First-principles data

## zinc-blende GeSi, manganese on the silicon site, ordered structure, neutral charge state, 3 unpaired electrons
PBEsol (partly with r²SCAN force constants) + T-matrix results
remark: not checked against measurements; leaves out scattering by the defect's spin or reorientation; rough, as its electronic state depends on the k-points; the real, disordered material conducts heat much less well
lowest resonant phonon-scattering frequency (sharp or broad, from the scattering phase shifts): 1.5 THz